Calculated properties

r²SCAN gives In5PAs2Sb2 (Imm2) a minimum optical phonon frequency ω_min at the Γ point (imaginary modes negative) of 40.13 cm-1, a κ_l,avg (300 K) of 11.84 W m-1 K-1 and a directionally averaged lattice thermal conductivity at 300 K without isotope scattering of 11.87 W m-1 K-1. r2SCAN+D3(BJ)-ATM predicts that RbB2NbO6 (R-3, rhombohedral) (remark: doubtful) has a directionally averaged hole effective mass (harmonic mean) of 1.887 m₀.